{"compound": "B segregated at the fcc Cu Σ5 (310)[001] symmetric tilt GB", "system": "interstitial segregant, 2.47 atoms/nm² of boundary", "method": "r²SCAN + Landauer transport", "remark": "this method missed its lab check on pure metals' clean boundaries; may not be converged", "additional specific resistance due to the solute [fΩ m²]": 0.076, "Sharvin-corrected specific resistance [fΩ m²]": 0.229, "mean electron reflection probability [%]": 20.8, "G/A (Landauer) [×10¹⁵ S/m²]": 0.9070}